First-principles data

Within HSE06, MoNi (space group Pmma) (+2.25% shear deformation between [001] and [100]) is found to have a lowest optical phonon at the zone centre (negative if imaginary) of 51.13 cm⁻¹.

Within BEEF-vdW, V4Pt (space group C2/m) is found to have a lowest optical phonon at the zone centre (negative if imaginary) of 96.61 cm⁻¹.

Ti3As4 (space group Pnma) was studied in PET-OMat-S (machine-learned potential), where its lowest optical phonon at the zone centre (negative if imaginary) equals 36.54 cm⁻¹.

ZrW2S2Se4 (space group C2) was studied in rVV10, where its lowest optical phonon at the zone centre (negative if imaginary) equals -101.5 cm⁻¹.

NiCu2 (space group P-3m1) (+2.25% uniaxial strain along [11-20]) was studied in r2SCAN, where its lowest optical phonon at the zone centre (negative if imaginary) equals 104.3 cm⁻¹.

Within MACE-MPA-0 (machine-learned potential), Y2PtN2 (space group I4/mmm) is found to have a lowest optical phonon at the zone centre (negative if imaginary) of 91.18 cm⁻¹.

Within HSE06, KMg4Sb3 (space group P4/mmm) is found to have a lowest optical phonon at the zone centre (negative if imaginary) of 40.06 cm⁻¹.

CdGa2GeAs4 (space group I-42m) (on the lattice of CdGa2SnAs4) was studied in MACE-MPA-0 (machine-learned potential), where its lowest optical phonon at the zone centre (negative if imaginary) equals 56.65 cm⁻¹.

Within MACE-MPA-0 (machine-learned potential), Y2Au2Ga (space group Cmmm) is found to have a lowest optical phonon at the zone centre (negative if imaginary) of 55.95 cm⁻¹.

Within r2SCAN, Mg2PbSnSe4 (space group Pmm2) is found to have a lowest optical phonon at the zone centre (negative if imaginary) of -54.81 cm⁻¹.

Within LDA, Ru2CoAl3 (space group P4/mmm) is found to have a lowest optical phonon at the zone centre (negative if imaginary) of 134.1 cm⁻¹.

TiMnRhSi (space group F-43m) was studied in optB88-vdW, where its lowest optical phonon at the zone centre (negative if imaginary) equals 253.3 cm⁻¹.